Computed values

| formula | symmetry | method | result |
|---|---|---|---|
| strontium cobalt oxide Sr2Co3O8 | P-1, triclinic | r2SCAN+U | Vzz(Sr) -12.2 ×10²¹ V/m²; asymmetry parameter η of the Sr EFG tensor 0.49; size of the Sr NMR quadrupolar coupling CQ 90.3 MHz; highest Sr NQR frequency 14.8 MHz |
| intermetallic Ti6InGa | Pm-3, cubic | r²SCAN | density of states at the Fermi energy 1.07 per eV per atom |
| hafnium titanium phosphide HfTiP2 | P63mc, hexagonal | r²SCAN | formation energy per atom -1.37 eV/atom |
| intermetallic ZnIn2Ga3 | Cm, monoclinic | r²SCAN | stiffness coefficient c11 86.7 GPa; stiffness coefficient c12 49.2 GPa; stiffness coefficient c13 40.4 GPa; stiffness coefficient c22 75.2 GPa; stiffness coefficient c23 28.4 GPa; stiffness coefficient c33 89.2 GPa |
| intermetallic LaYZnGa | F-43m, cubic | r²SCAN | real relative permittivity (n² − k²) at 633 nm 1.3; imaginary part of the dielectric constant at a wavelength of 633 nm 24 |
| HfPd6In5 | Cmmm | r²SCAN | average Bader volume of Hf 13.2 Å3; average Bader volume of Pd 18.9 Å3; average Bader volume of In 16.7 Å3 |
| intermetallic Ni2Zn3 | R-3m, rhombohedral | r²SCAN | resistivity–mean free path product along the worst axis 16.2 ×10⁻¹⁶ Ω m² |
| Ba2Sr2Ca5 | C2/m | r²SCAN | average Bader volume of Ba 50.9 Å3; average Bader volume of Sr 40.4 Å3; average Bader volume of Ca 55.4 Å3 |
| C15H12Br2N2 | P-1, triclinic | r2SCAN+rVV10 shifted to the HSE06 gap | long-wavelength refractive index 1.81; electronic contribution to the dielectric constant 3.28; real refractive index (589 nm) 1.86; optical anisotropy Δn in the long-wavelength limit 0.085; Δn at 589 nm 0.094; Vd 24 |
| Fe3VP6O24 | R3, rhombohedral | r2SCAN+U | P–O nearest-neighbor distance 1.52 Å; V–O nearest-neighbor distance 1.83 Å; Fe–O nearest-neighbor distance 1.95 Å |
| bismuth gallium selenide BiGaSe3 | P21/m, monoclinic | r2SCAN+rVV10 | ΔE(VB1–VB2) 0.18 eV |
| intermetallic In2Ga3Sn2 | P-1, triclinic | r²SCAN | resistivity–mean free path product along the worst axis 21.3 ×10⁻¹⁶ Ω m² |